Simulation summary

When Cd4Hg2SeSTe4 (C2) is calculated with PBEsol, the mixing enthalpy with respect to Imm2 Cd₂HgSTe₂ and Imm2 Cd₂HgSeTe₂ is -0.227 meV/atom.